{"formula": "Zn8AlO5(BO3)2(OH)3", "sg": "C2", "xc": "r2SCANh", "magnetic moment per atom [μB per atom]": 0.00}
{"formula": "Ti7Al24Sb", "sg": "P4/mmm", "xc": "r²SCAN", "elastic shear modulus [GPa]": 84, "Young's modulus E [GPa]": 199}